When chalcopyrite zinc tin diarsenide is calculated with r2SCANh, the elastic stiffness c33 is 98.8 GPa, the elastic stiffness c44 is 48.4 GPa and the elastic stiffness c66 is 48.2 GPa.

When Hf3Si2 [#127] is calculated with r2SCAN-L, the atomic volume is 18.0 Å³ per atom.